diamond cubic silicon in Fd-3m, Sc at a substitutional site (Sc_Si), spin-polarized, total moment 0 μB at charge state +1 and 1 μB at charge state 0, not the lowest-energy structure but a metastable one at charge state 0 by DFT-r2SCAN (remark: it has rearranged away from the named sites) → mass-weighted lattice relaxation ΔQ between the +1 and 0 charge states 1.56 amu^½ Å, largest atomic displacement between the +1 and 0 charge states 0.18 Å
monoclinic HfO2 in P21/c, Li on Hf's site, net spin 2 μB at charge +1 and 1 μB at charge 0 by DD-r²SCAN (remark: the same atoms are lower as another defect) → mass-weighted lattice relaxation ΔQ between the +1 and 0 charge states 2.89 amu^½ Å, largest atomic displacement between the +1 and 0 charge states 0.42 Å
V_Si near the 4H-SiC/SiO2 interface, SiO2 on both polar faces, within the 4H-SiC layer, 6.4 Å from its C-polar (000-1) face adjoining SiO2 at interface 2, site bonded to 4 C by DFT-HSE06 (remark: one site in one model; the defect moves or rebonds away from this site; this method missed its lab check; includes rebonding) → 1D configuration coordinate offset ΔQ, charge states +1/-1 9.4 amu^½ Å
β-Si3N4 in P63/m, interstitial Au, net spin 1 μB at charge -2 and 0 μB at charge -3 by DFT-r2SCAN (remark: one charge is never the lowest (negative U)) → mass-weighted lattice relaxation ΔQ between the -2 and -3 charge states 1.42 amu^½ Å, largest atomic displacement between the -2 and -3 charge states 0.13 Å
alpha-quartz SiO2 in P3221, Au on Si's site, net spin 1 μB at charge 0 and 0 μB at charge -1 by DD-r²SCAN → mass-weighted lattice relaxation ΔQ between the 0 and -1 charge states 3.42 amu^½ Å, largest atomic displacement between the 0 and -1 charge states 0.35 Å
4H-SiC in P63mc, interstitial Ag, net spin 1 μB at charge 0 and 0 μB at charge -1, in a metastable form at charge 0 by HISS (remark: one charge is never the lowest (negative U)) → mass-weighted lattice relaxation ΔQ between the 0 and -1 charge states 0.99 amu^½ Å, largest atomic displacement between the 0 and -1 charge states 0.09 Å
monoclinic zirconia in P21/c, O vacancy (V_O), O site with 4 Zr ligands, mean bond length 2.21 Å, net spin moment 1 μB when the charge is +1 and 0 μB when it is 0, metastable geometry at charge +1 by DFT-r2SCAN → mass-weighted lattice relaxation ΔQ between the +1 and 0 charge states 1.97 amu^½ Å, largest atomic displacement between the +1 and 0 charge states 0.09 Å
near-interface oxygen vacancy in a-SiO2/a-InGaZnO4, site in the amorphous InGaZnO4 film, 3.3 Å off interface 1, bonds to 1 gallium, 1 indium and 2 zinc by DFT-HSE06 (remark: one site in one model; one charge is only metastable; the glass itself may hold the carrier; includes a wider rearrangement of the stack; not converged with the cell's size; a lower structure may be missing; this method missed its lab check; includes rebonding) → 1D configuration coordinate offset ΔQ, charge states +2/0 48.2 amu^½ Å
alpha-alumina in R-3c, O self-interstitial (O_i), spin-polarized, total moment 0 μB at charge state 0 and 1 μB at charge state -1 by DD-r²SCAN (remark: one charge is never the lowest (negative U)) → mass-weighted lattice relaxation ΔQ between the 0 and -1 charge states 2.84 amu^½ Å, largest atomic displacement between the 0 and -1 charge states 0.32 Å
InGaZnO4 in P2/m, S on O's site, with its cations ordered, on the O site with 1 Ga + 3 In neighbours at a mean 2.15 Å, net spin 0 μB at charge +6 and 1 μB at charge +5, in a metastable form at charge +6 by DFT-r2SCAN (remark: it has rearranged away from the named sites; the same atoms are lower as another defect; one charge is never the lowest (negative U); an unsure charge correction) → mass-weighted lattice relaxation ΔQ between the +6 and +5 charge states 5.41 amu^½ Å, largest atomic displacement between the +6 and +5 charge states 0.43 Å
an N vacancy near the interface of Al2O3 on Al0.25Ga0.75N(0001), 1.5 Å into the Al0.25Ga0.75N from interface 1, the Ga face, (0001), of Al0.25Ga0.75N against Al2O3, at a site bonded to 1 Al + 3 Ga by DFT-HSE06 (remark: one site in one model; the defect moves or rebonds away from this site; not converged with the cell's size; this method missed its lab check; includes rebonding) → 1D configuration coordinate offset ΔQ, charge states +3/+1 9.3 amu^½ Å
wurtzite gallium nitride, interstitial Rh (Rh_i), spin-polarized, total moment 1 μB at charge state +2 and 2 μB at charge state +1 by HISS → mass-weighted lattice relaxation ΔQ between the +2 and +1 charge states 2.51 amu^½ Å, largest atomic displacement between the +2 and +1 charge states 0.14 Å
vacant O site near the amorphous SiO2/monolayer MoS2 interface, 2-coordinated site (all Si) in amorphous SiO2, 1.8 Å away from interface 1 by HSE06+D3(BJ) (remark: one site in one model; one charge is only metastable; not converged with the cell's size; this method missed its lab check; includes rebonding) → 1D configuration coordinate offset ΔQ, charge states +1/0 52.7 amu^½ Å